Computed values

Formula & Symmetry & Case & Theory & Remark & Result \\
\hline
orthorhombic perovskite SZO & Pnma & under uniaxial strain of +2.4% in the [100] direction & CAM-B3LYP & - & calculated smallest direct gap 8.534 eV; energy relative to the unstrained cell 5.527 meV/atom; uniaxial stress, positive in tension 5.335 GPa \\
Al3Y3AgCuHg & P-6 & - & r²SCAN-L & doubtful: it includes the strain energy of another functional's geometry & formation energy -0.46 eV per atom \\